{"compound": "potassium lithium plutonium bromide (KLiPuBr₆)", "space_group": "P3̄1c, #163", "method": "r2SCAN+U", "magnitude of the Pu spin magnetic moment with spin-orbit coupling [μB]": 3.83, "net μ_spin (SOC) [μB per formula unit]": 3.87}
{"compound": "CsPuIrO6", "space_group": "C2/m", "method": "r2SCAN", "magnitude of the O spin magnetic moment with spin-orbit coupling [μB]": 0.07, "net μ_spin (SOC) [μB per formula unit]": 2.01}